Computed values

- (111) surface of β-PbF2, reaction Pb(acac)2* → Pb vacancy + Pb(acac)2(g) at a top Pb atom (originally bonded to 7 F), 1.35 nm² cell: ωB97M-V//r2SCAN+rVV10 (remark: not checked against measurements; a state may be metastable; may include a rearrangement of the surface; the vacancy's form may be peculiar to r2SCAN+rVV10) E_des of the etch product 2.46 eV
- (100) surface of β-ZrF4, ligand transfer F* + CH3COOH → CH3COO* + HF, which hands CH3COO to a top Zr atom (originally bonded to 6 F), 1.54 nm² cell: r2SCAN+rVV10 (remark: not checked against measurements; the product has a lower form) overall reaction energy, separated reactants to separated products 0.18 eV, desorption energy of the gaseous reaction product 1.05 eV